Simulation summary

Q: What does r2SCAN on r2SCAN+rVV10 geometries give for a polar o-phase (Pca21) HfO$_2$ (010) film with 6 layers of metal ions and vacuum on both sides (polar c axis, 2×1 lateral cell of 53 Å², no passivation, 1 substitutional Ti on Hf in the central layers) (remark: not checked against measurements)?
A: The solution energy relative to rutile TiO$_2$ and monoclinic HfO$_2$ is 0.091 eV per Ti.